Task: estimate the HSE06 hybrid DFT result for a disordered solid solution of Ge0.938Fe0.062Se2 (I-42d, tetragonal).
Answer: calculated Eg 0.34 eV

Q: What does HSE06 hybrid DFT give for a disordered solid solution of Ag0.233Cu0.767AlO2 (R-3m, rhombohedral)?
A: The calculated Eg is 3.24 eV.